Computed values

According to DFT-HSE06, a complex of substitutional C on the O site and substitutional Si on the Zr site in monoclinic ZrO2 (charge -1, spin 1/2, on the O site with 4 Zr at a mean 2.21 Å, about C1 symmetry, nucleus: Zr with 6 O at 2.03 to 2.35 Å and 1 C at 2.35 Å, 2.35 Å from the atom with the most spin) (remark: this charge is never the stable one; the isotropic part is numerically unsure by about 3 MHz; the isotropic part lacks core polarization) has an isotropic component of the ⁹¹Zr hyperfine tensor of -10.3 MHz.
According to r²SCAN on HSE06 geometries, La on Zr's site next to W on Hf's site in HfZrO4 [Pc] (polar orthorhombic phase, Hf and Zr in alternate (001) planes, charge -3, spin 1, about C1 symmetry, nucleus: Zr with 7 O at 2.06 to 2.22 Å, 3.46 Å from the atom with the most spin) (remark: hardly checked against measurements for such a metal; the isotropic part is numerically unsure by about 3 MHz; the isotropic part lacks core polarization; in a test radical the isotropic part was over 25% off the all-electron value) has an isotropic component of the ⁹¹Zr hyperfine tensor of -7.00 MHz.